[LAK] AgGaSTe (Ima2), at 4.5 GPa: calculated lowest direct band-gap energy E_dir = 1.170 eV
[hybrid DFT (HSE06)] zinc orthogermanate (R-3, rhombohedral): calculated lowest direct band-gap energy E_dir = 4.045 eV [measured: band gap 4.9 eV (300 K)]
[hybrid DFT (HSE06)] InGaWO6 (P-31c): calculated lowest direct band-gap energy E_dir = 4.217 eV
[hybrid DFT (HSE06)] CdO (Fm-3m): calculated lowest direct band-gap energy E_dir = 2.167 eV [measured: smallest direct gap 2.22 eV (polycrystal, optical, degenerate n-type, annealed at 800 C, Burstein shifted, photocurrent spectroscopy)]